According to DFT-r2SCAN, LaPt3Ga2 (P6/mmm) has a reflectance (450 nm) of 47 %, a reflectance (550 nm) of 55 %, a reflectance (633 nm) of 56 % and a reflectance (650 nm) of 57 %.
According to DFT-r2SCAN, Ba3Mg2Ag4 (C2/m) has a nearest neighbours (Mg–Ag) of 2.87 Å and a nearest neighbours (Ba–Ag) of 3.36 Å.
At the r2SCAN+rVV10 shifted to the HSE06 gap level, AgCN (R3m) shows an onset of direct absorption at 1 per μm of 4.67 eV, a computed onset above band gap of 0.52 eV, an onset of direct absorption at 10 per μm of 5.17 eV, a direct absorption at 589 nm of 0.00 per μm and an efficiency of an ideal solar cell 0.5 μm thick by direct absorption of 0.0 %.
At the DFT-r2SCAN level, Mg2CoAuN (P4/mmm) shows a unscreened plasma energy of free electrons of 4.38 eV, a least unscreened plasma energy over polarisations of 2.53 eV, a lowest plasmon of 5.03 eV, a plasmonic quality −ε1/ε2 at 633 nm of 0.27, a sunlight absorbed by an opaque piece of 39 % and a daylight through a 10 nm film of 25 %.